{"formula": "Cd₂ZnS₃", "sg": "Imm2, orthorhombic", "xc": "r2SCAN", "magnetic moment [μB/atom]": 0.00}
{"formula": "Ag₂HgGeTeSe₃", "sg": "P1, triclinic", "xc": "r2SCANh", "magnetic moment [μB/atom]": 0.00}
{"formula": "Zr3ON", "sg": "R-3", "xc": "r2SCAN", "magnetic moment [μB/atom]": 0.00}
{"formula": "strontium bismuth titanate (SrBi₄Ti₄O₁₅)", "sg": "Cmcm, orthorhombic", "xc": "HSE06", "magnetic moment [μB/atom]": 0.00}
{"formula": "Ni₂Sb₃Te", "sg": "Pm, monoclinic", "xc": "r2SCAN+rVV10", "magnetic moment [μB/atom]": 0.00}
{"formula": "Ba₂ZnF₆", "sg": "I4/mmm, tetragonal", "xc": "r2SCAN", "magnetic moment [μB/atom]": 0.00}
{"formula": "NbV₂S", "sg": "Cmcm, orthorhombic", "xc": "r2SCAN", "magnetic moment [μB/atom]": 0.00}
{"formula": "CsFeF3", "sg": "C2/c", "xc": "r2SCAN+U", "magnetic moment [μB/atom]": 0.27, "expt.": "CsFeF3 (6H hexagonal perovskite, P63/mmc): saturation moment per atom = 0.262 μB (4.2 K)"}